Calculated properties

Compound	Space group	System	Method	Remark	Result
β-Si3N4(0001) with surface densities of 6.0 nm⁻² for NH2 and 6.0 nm⁻² for NH	-	band of the antisymmetric N-H stretch of weakly hydrogen-bonded NH2 bonded to Si (5 modes per cell) at the reacting site before the step Ru(dmbd)(CO)3 → Ru(dmbd)(CO)2* + CO (dmbd = 2,3-dimethylbutadiene), 1.5 nm² surface cell	rev-vdW-DF2	not checked against measurements	integrated IR absorption intensity per cell, polarised along the surface normal 18 km/mol
oxygen vacancy (V_O) in amorphous indium gallium zinc oxide with In:Ga:Zn = 5:1:6	-	avg. over sites	HISS	a learned potential made the glass; not checked against measurements; leaves out sites that trap nothing, so probably too deep for the whole film; some of its traps are shallow in r2SCAN, and may ionise in a larger cell	(2+/0) level's depth below the conduction band minimum 0.11 eV; E_CBM − E(+2/0) with both charge states at the same site 0.23 eV
HCOOH on (CH3)3CN-precovered Mo(110) (1.7 (CH3)3CN/nm²)	-	supercell area of 1.75 nm²	rev-vdW-DF2	this method missed its lab check on clean surfaces; the clean surface's cell may differ in width	adsorption energy penalty vs. the clean surface (positive = weaker binding) -0.04 eV
aqueous H2O2 with HF oxidizing the Ge-Ge bond of the germanium model cluster Ge(GeH3)3-GeH3	-	concerted oxidation pathway, 3 extra explicit waters, 1 mol L⁻¹ pre-associated etchant	ωB97M-V/SMD//B3LYP-D4	this method missed its lab check; B3LYP-D4 and ωB97M-V disagree, so the saddle may be misplaced; probably too high, as this functional overestimates saddles with a long O-O bond; ωB97M-V's barriers for Ge and SiGe are far above those from measured etch rates	contribution of the gas-phase electronic energy to Δ‡G at T = 25 °C 109.4 kJ/mol; implicit solvation term in ΔG‡ (25 °C) 7.0 kJ/mol; vibrational zero-point term in the activation Gibbs energy at T = 25 °C -6.0 kJ/mol; thermal enthalpy correction to ΔG‡ (excluding ZPE) at 25 °C 1.6 kJ/mol; activation entropy term −TΔS‡ at 25 °C 53.3 kJ/mol
magnesia	-	defect pair of boron at the magnesium position and boron at the magnesium position (B_Mg–B_Mg), charge -1, C2v symmetry, local vibrational mode: the 5th highest of 5, mostly of atoms other than the defect's B and B	DFT (r2SCAN)	its lab check passed, but had no case like this; may lie within the host's longitudinal optical band	harm. freq. 722 cm^-1
TaI* → Ta* + I* bond scission on Si-terminated TaSi2 (10-12) pre-covered with 15.7 Si nm⁻²	-	supercell area of 1.53 nm²	r2SCAN+rVV10//rev-vdW-DF2	the same calculation in rev-vdW-DF2 missed its lab check on clean surfaces' barriers; the surface itself rearranges; counts from the reactant's rearranged layer; the top may be too high, as its layer is in a higher form than the reactant's; the layer is metastable	difference in gas-referenced transition-state energy between the covered and clean surfaces (covered − clean) -0.97 eV
clean Al(111)	-	ordered monolayer of the thiol C18H38S (R-SH → RS* + ½ H2, R = octadecyl), molecular coverage 4.84 nm⁻², 1 per periodic cell	r2SCAN+rVV10 on rev-vdW-DF2 geometries	this kind of calculation missed its lab check; such changes were mostly too negative; a thicker slab binds a little more weakly	ΔΦ -0.93 eV
gallium(III) phosphide	-	tantalum at the gallium position (Ta_Ga), net spin moment: 0 μB for charge +2, 1 μB for charge +1	DFT (r2SCAN)	this method missed its lab check	(2+/+) level relative to the valence band maximum 0.14 eV; (2+/+) level's depth below the conduction band minimum 1.71 eV
zinc blende aluminium phosphide	F-43m, cubic	magnesium interstitial (Mg_i), q = +2, n_def = 1 × 10²⁰ cm⁻³, no scattering by free carriers	HSE06 (partly with r2SCAN force constants) + T-matrix and Boltzmann transport	the same calculation in r2SCAN missed its lab check on dopants that give free carriers; the defect's scattering is probably a little low	lattice thermal conductivity at 300 K with defect scattering from force-constant changes only (defect mass neglected) 67.6 W m-1 K-1
amorphous In-Ga oxide (In:Ga = 1:5)	-	Ga atom (bonded to 4 O and 1 H; to 5 O without the defect; 1.88 Å from the defect) at an O vacancy holding one H (charge +1; as H on metal; the missing O was bonded to 4 Ga; nearest metals Ga at 1.9 Å, Ga at 2.1 Å, Ga at 2.5 Å, Ga at 2.7 Å and Ga at 3.0 Å)	LAK on r2SCAN geometries	such values missed their lab check; a learned potential made the glass; the structure isn't a minimum in HSE06; includes a lasting rearrangement of the glass; the sign means little, as η is near 1	⁷¹Ga C_Q 10.6 MHz
monoclinic zirconium oxide	-	defect pair of niobium at the zirconium position and strontium at the zirconium position (Nb_Zr–Sr_Zr), most favourable atomic arrangement for each defect charge	hybrid DFT (HSE06)	the pair may not be bound; the supercell may bias an open shell's anisotropy; not checked against measurements	ε(-2/-3) − E_VBM at ΔV/V = -1.5% (hydrostatic) 4.986 eV; ε(-2/-3) − E_VBM at ΔV/V = +1.5% (hydrostatic) 4.819 eV; Fermi level above E_V at which the stable charge state changes between -2 and -3, with +2% biaxial strain in the (001) plane 4.736 eV; (-2/-3) charge transition level above the VBM at -1% strain under uniaxial stress along [100] 4.949 eV; (-2/-3) charge transition level above the VBM at +1% strain under uniaxial stress along [100] 4.840 eV
non-crystalline In–Ga–Zn oxide with [In]:[Ga]:[Zn] = 3:2:1	-	O atom (bonded to 3 In and 1 Zn; 3.17 Å from the defect) at an O vacancy (charge +2; the missing O was bonded to 2 In and 1 Ga; nearest metals Ga at 2.1 Å, In at 2.4 Å, In at 2.4 Å, In at 3.5 Å and Ga at 3.7 Å)	DFT (r2SCAN)	not checked against measurements; a learned potential made the glass; without the cell's charged background, about 0.2 eV higher per unit of positive charge; with the core hole its sign may differ	O 1s binding energy shift in the initial-state approximation, relative to the O mean in the pristine film -0.22 eV; initial-state ΔBE(O 1s) vs. the same atom without the defect 0.21 eV
TaCl5* dissociation to TaCl4* + Cl* over Al-precovered, Al-terminated Al3Ta(110) (17.2 adatoms/nm²)	-	supercell area of 1.4 nm²	harmonic transition-state theory on optB88-vdW//rev-vdW-DF2	the same calculation in rev-vdW-DF2 missed its lab check on clean surfaces' barriers; an adsorbed state may be short-lived; no saddle was found on the path; may be too fast, as any rise to the separated fragments isn't counted	log10 k_f(200 °C) in s⁻¹ 11.8; log10 k_f(300 °C) in s⁻¹ 12.1; log10 k_f(400 °C) in s⁻¹ 12.3
otherwise Cl-covered Ge(001)-2×1	-	reaction H2O(g) → OH* + H* (dissociative adsorption) at the two atoms of one dimer (bare Ge and bare Ge), 2.56 nm² cell	r2SCAN+rVV10	-	ΔZPE‡ (transition state minus adsorbed state) -0.17 eV; ΔE_ZPE of the TS with respect to the separated reactants -0.06 eV; ZPE(adsorbed state before reaction) − ZPE(separated reactants) 0.11 eV; change in the product's energy relative to the separated reactants on including ZPE 0.00 eV
hydroxylated monoclinic HfO2(-111), with 2.3 terminal OH, 2.3 bridging OH and 2.3 H2O per nm²	-	surface O atom (bonded to 3 Hf, and to Si of the adsorbate; 1.4 Å below the adsorbate-free surface's top heavy atom) beside reacted SiCl4 (split into Cl3Si (on Hf and O) and Cl (with no bond to the surface)), coverage 0.76 per nm²	r2SCAN on r2SCAN+rVV10 geometries	other products may be lower	Bader effective charge of oxygen in the ground state -1.49 e; Bader charge of O with the core hole (hole charge included) -0.90 e
thermal ALD of TiSi2 on Si/Ti-terminated C54-TiSi2(131) (axes a < b < c) from TiI4, then Si2H6	-	doses: 10 Pa for 2 s then 100 Pa for 10 s, with 5 s purges	a mean-field microkinetic model on rev-vdW-DF2 (worse than guessing on published processes)	this model missed its lab check; some by-products' volatility is assumed; saturation is unsure, as dense layers rebuild the surface; by-products leave only because the model's crowding weakens their binding; self-limited growth; growth may be false, as it's under a layer whose volatility is assumed	net areal density of Si atoms added per cycle at 300 °C 0.30 atoms/nm²; net areal density of Ti atoms added per cycle at 300 °C 0.15 atoms/nm²
SiCl4(ads) → SiCl3(ads) + Cl(ads) on acac-precovered (1.9 nm⁻²) Ni/Si-terminated NiSi(111)	-	1.54 nm² cell, acac: acetylacetonate	harmonic transition-state theory on RPBE//rev-vdW-DF2	the barrier may be too low, as DFT didn't follow the whole path; may be too fast, as any rise to the separated fragments isn't counted	log10 of the reactive sticking probability at 300 °C, assuming no blocking by the layer -12.4
interstitial H in amorphous Ga-Sn oxide (Ga:Sn = 1:1)	-	charge -1, as a hydroxyl whose O is bonded to Sn at 2.05 Å, Sn at 2.15 Å, with the next O 1.5 Å from H	DFT (r2SCAN)	a learned potential made the glass; this method's wavenumbers just missed their lab check	harmonic O-H stretching frequency 2737 cm^-1; d_O-H 1.015 Å; Bader net charge on hydrogen 0.64 e
tantalum mononitride	P-6m2, hexagonal	phosphorus diffusing interstitially, resting configuration: P substituting for N, displaced N atom pushed off its site, maximum-diffusivity direction within the (001) plane, P_P2 = 1 bar, dilute solution assumed, no compound formed	RPBE + harmonic transition-state theory on rescaled r2SCAN geometries and vibrations	not checked against measurements; the small cell strains the interstitial, raising its energy; the small cell strains the saddle, raising its energy; a lower path may have been missed	base-10 logarithm of the permeability in atoms per meter per second at 100 °C -112.8; base-10 logarithm of the permeability in atoms per meter per second at 400 °C -54.6; base-10 logarithm of the permeability in atoms per meter per second at 800 °C -27.6
ZrO2:(Al,H) in the polar Pca2₁ phase, 3.12% cation-site Al and 1.56% anion-site H	-	unstressed, one Zr31AlO63H special quasi-random structure, single-domain, long axis labelled 1, positive 3 along the polarization relative to the fluorite parent phase	DFT (PBEsol)	not checked against measurements	piezoelectric charge constant d33 -3.1 pm/V; piezoelectric charge constant d31 -2.6 pm/V; piezoelectric charge constant d32 -3.0 pm/V; piezoelectric charge constant d15 -3.5 pm/V; piezoelectric charge constant d24 9.8 pm/V; clamped-film piezoelectric coefficient d33,f along c -4.89 pm/V
gallium(III) arsenide	-	defect pair of beryllium at the gallium position and oxygen at the arsenic position (Be_Ga–O_As), charge -1, spin 1/2, about Cs symmetry, nucleus: As with 4 Ga at 2.46 Å, 6.21 Å from the atom with the most spin, mean of 2 alike	r2SCAN on HSE06 geometries	this charge is never the stable one; rough, as it's sensitive to the k-mesh; the sign means little, as η is near 1	eQV_zz/h at the ⁷⁵As nucleus -6.07 MHz
sublimation 1/2 In2(C7H16NO)2(tBu)4(s) → InC15H34NO(g) (C7H16NO has SMILES CC(C)(C)NCCC[O-])	-	hypothetical molecular solid isotypic with the gallium analogue, ordered approximant of a disordered crystal, C2/c, Z(primitive) = 4	PBE0-D4//rev-vdW-DF2	the same calculation in rev-vdW-DF2 missed its lab check on differences between like compounds	electronic sublimation energy (no vibrational corrections) 117.0 kJ/mol; approximate solid-to-gas enthalpy change at 298 K (static energy change − 2RT) 112.0 kJ/mol
zinc(II) oxide	-	palladium at the zinc position (Pd_Zn), charge +1, spin 3/2, about C3v symmetry, nucleus: Zn with 4 O at 1.95 to 2.02 Å, 3.24 Å from the atom with the most spin, mean of 3 alike	hybrid DFT (HSE06)	the isotropic part lacks core polarization	⁶⁷Zn HFC tensor eigenvalue of least magnitude -1.51 MHz; intermediate-magnitude principal value of the ⁶⁷Zn hyperfine tensor -1.95 MHz; ⁶⁷Zn principal hyperfine coupling constant (largest in magnitude) -2.23 MHz
wurtzite AlN	P63mc	B on Al's site next to Zr on Al's site, charge -1, Cs symmetry, local vibrational mode: the highest of 2, mainly a stretch of N-B	DFT (r2SCAN)	-	¹¹B→¹⁰B isotope shift of the harmonic frequency for the defect's B atom 34.9 cm^-1; harmonic ¹⁴N → ¹⁵N isotope shift for an N atom 1.44 Å from the defect B atom -12.5 cm^-1